Computed values

When a Si atom (bonded to 3 Si at 2.36 to 2.51 Å; 2.1 Å from the defect's centre; 4.4 Å into the Si from the interface) at a Si vacancy (charge 0; 4.8 Å into the Si from the interface) in a stack of Si(110)–SiO2 interface is calculated with r²SCAN ΔSCF on HSE06 geometries (remark: atoms' shifts narrowly missed their lab check; one small model of the interface; the frozen core made Si's shifts 12% too large in test molecules), the Si 2p binding energy shift with respect to the average in the interior of defect-free silicon is 0.20 eV.